Within DFT (r2SCAN), the (2-10) surface of La2Tm3Ru2 (space group P-1) is found to have an E_surf of 0.94 J/m2. C₃Se₆Zr₈ (space group P2₁/m) was studied in DFT (r2SCAN), where its ρ equals 6.53 g cm⁻³, its energy above the convex hull of competing phases equals 126 meV per atom, its cohesive energy (E_coh) equals 6.24 eV atom⁻¹ and its density of states at the Fermi energy equals 0.26 per eV per atom. Cs2Cd2O3 (space group P21/c) was studied in SCAN, where its magnetic moment equals 0.00 Bohr magnetons per atom. a PtRuSbTe₃(001) slab (space group P2₁) was studied in r2SCAN+rVV10, where its WF equals 4.75 eV.